Within r²SCAN ΔSCF on r²SCAN+rVV10 geometries, a surface Ru atom (bonded to 2 H and 9 Ru, and to Sn of the adsorbate; 0.1 Å above the adsorbate-free surface's top heavy atom) beside reacted Sn(NMe2)4 (split into C6H18N3Sn (on Ru) and C2H7N (with H from the slab, with no bond to the surface)) on Ru(0001) with 1 ML of H in fcc sites (adsorbed at a surface density of 0.99 × 10¹⁴ per cm²) (remark: its lab check passed, but had no case like this; other products may be lower) is found to have a binding energy of the Ru 3d5/2 photoemission line (zero at the Fermi level, calibrated using one measured line) of 279.79 eV, a Ru 3d5/2 core-level shift with respect to the substrate line of -0.20 eV, an initial-state contribution to the substrate-referenced ruthenium 3d5/2 binding-energy shift of -0.22 eV and a final-state contribution to the Ru 3d5/2 core-level shift relative to the substrate peak of 0.02 eV.